Calculated properties

Within PBE, ThIr (Pnma) is found to have a net magnetic moment μ of 0.00 Bohr magnetons per atom.